Compound  Symmetry  System  Theory  Remark  Result  lab value
Pt5Cu  P-62m  +5.4% shear strain between [0001] and [1-100]  DFT-r2SCAN  -  DOS near E$_{F}$ (about ±0.2 eV) 1.556 states/eV per atom; ΔE vs. the undeformed cell 4.874 meV atom⁻¹; shearing stress (τ) 1.864 GPa  -
Sc$_{6}$Bi$_{2}$P  P$\bar{6}$2m  -  DFT-PBEsol  -  DOS near E$_{F}$ (about ±0.2 eV) 1.358 states/eV per atom  -
ZnBi$_{2}$  P$\bar{3}$m1  -  DFT-PBEsol  doubtful: the cells may differ in a second way, such as a distortion that only some of them made, so their differences needn't come from the stated change  DOS near E$_{F}$ (about ±0.2 eV) 0.510 states/eV per atom  -
Ni$_{4}$AuIn  C2/m  pressure: 7.5 GPa  WC  -  DOS near E$_{F}$ (about ±0.2 eV) 1.171 states/eV per atom  -
molybdenum diselenide  P2$_{1}$/m  -  r2SCAN+D3(BJ)  doubtful: the average over energy may be far from the value at the Fermi level itself, and can even change the other way  DOS near E$_{F}$ (about ±0.2 eV) 0.180 states/eV per atom  -
BeSe$_{2}$  P6$_{3}$/mmc  pressure: 2 GPa  rMS-RPBEl  -  DOS near E$_{F}$ (about ±0.2 eV) 0.132 states/eV per atom; relative enthalpy ΔH vs. the Pnnm polymorph 75.78 meV atom⁻¹  -
Sr$_{2}$IrPtSi$_{2}$  P$\bar{4}$m2  -  DFT-HSE06  -  DOS near E$_{F}$ (about ±0.2 eV) 0.255 states/eV per atom  -
MoCr$_{4}$Zn  F$\bar{4}$3m  -  DFT-PBEsol  -  DOS near E$_{F}$ (about ±0.2 eV) 0.443 states/eV per atom; shear modulus (VRH average) 106.6 GPa; Young's modulus (Voigt–Reuss–Hill average) 278.3 GPa; second-order elastic constant C$_{11}$ 362.4 GPa; second-order elastic constant C$_{12}$ 177.0 GPa; second-order elastic constant C$_{44}$ 116.9 GPa  -
BaNiPb$_{3}$  I4mm  -  BEEF-vdW  -  DOS near E$_{F}$ (about ±0.2 eV) 0.437 states/eV per atom  -
Fe2Sb3  R-3c  -1.5% biaxial strain in the (0001) plane  DFT-HSE06  -  DOS near E$_{F}$ (about ±0.2 eV) 0.281 states/eV per atom; spin polarization near E$_{F}$ 23.84 %; largest local magnetic moment (spin contribution) 3.045 μ_B  -
CrMoO$_{3}$  R$\bar{3}$c  -  PBEsol+SOC  -  DOS near E$_{F}$ (about ±0.2 eV) 0.832 states/eV per atom; largest local magnetic moment (spin contribution) 3.362 μ_B; maximum on-site orbital magnetic moment (absolute value) 0.047 μ_B  -
NiIn$_{4}$Ag  P4/mmm  -  DFT-r2SCAN  -  DOS near E$_{F}$ (about ±0.2 eV) 0.407 states/eV per atom  -
vanadium ditelluride  P6$_{3}$mc  pressure: 1 GPa  r2SCAN+rVV10  -  DOS near E$_{F}$ (about ±0.2 eV) 0.699 states/eV per atom; spin polarization near E$_{F}$ 74.90 %  -
Ca3CePd4  P4/mmm  -  WC  -  DOS near E$_{F}$ (about ±0.2 eV) 1.166 states/eV per atom; spin polarization near E$_{F}$ 48.30 %; largest local magnetic moment (spin contribution) 0.475 μ_B  -
Ba2FePtO6  Fm-3m  +1.6% biaxial strain in the (110) plane  DFT-r2SCAN  -  DOS near E$_{F}$ (about ±0.2 eV) 0.342 states/eV per atom; spin polarization near E$_{F}$ -93.15 %; largest local magnetic moment (spin contribution) 3.963 μ_B; ΔE vs. the undeformed cell 5.672 meV atom⁻¹; mean in-plane stress σ$_{∥}$ (positive = tensile) 4.513 GPa  -
Pd$_{4}$Co$_{5}$Ni  P$\bar{6}$m2  -  DFT-r2SCAN  -  DOS near E$_{F}$ (about ±0.2 eV) 0.893 states/eV per atom; spin polarization near E$_{F}$ -68.07 %; largest local magnetic moment (spin contribution) 2.082 μ_B  -
CaCoRh4P2  Immm  on the lattice of SrCoRh4P2  DFT-r2SCAN  -  DOS near E$_{F}$ (about ±0.2 eV) 0.564 states/eV per atom  -
BaAu2AlSn  P4/nmm  at 0.5 GPa  AM05  -  DOS near E$_{F}$ (about ±0.2 eV) 0.557 states/eV per atom  -
rocksalt cobalt(II) oxide  Fm$\bar{3}$m  -  PBEsol+SOC  not the ground state  DOS near E$_{F}$ (about ±0.2 eV) 1.979 states/eV per atom; largest local magnetic moment (spin contribution) 2.357 μ_B; maximum on-site orbital magnetic moment (absolute value) 0.176 μ_B  ordered moment 3.8 μB (for Co, bulk)
Au$_{2}$Bi$_{3}$  P6$_{3}$/mmc  -  AM05  -  DOS near E$_{F}$ (about ±0.2 eV) 0.449 states/eV per atom  -
MgLa$_{2}$MoO$_{6}$  R$\bar{3}$  -  WC  -  DOS near E$_{F}$ (about ±0.2 eV) 0.450 states/eV per atom; spin polarization near E$_{F}$ 100 %; largest local magnetic moment (spin contribution) 1.190 μ_B  -
NaCu$_{2}$LaAs$_{2}$  P$\bar{3}$m1  -  DFT-HSE06  -  DOS near E$_{F}$ (about ±0.2 eV) 0.045 states/eV per atom  -
CdFeRh$_{4}$Al$_{2}$  P4/mmm  -  DFT-r2SCAN  -  DOS near E$_{F}$ (about ±0.2 eV) 0.180 states/eV per atom; spin polarization near E$_{F}$ -14.53 %; shear modulus (VRH average) 95.57 GPa; Young's modulus (Voigt–Reuss–Hill average) 247.2 GPa; second-order elastic constant C$_{11}$ 332.6 GPa; second-order elastic constant C$_{12}$ 121.1 GPa  -
Sn$_{2}$CdBi$_{2}$  I4/mmm  -  DFT-PBEsol  -  DOS near E$_{F}$ (about ±0.2 eV) 0.508 states/eV per atom  -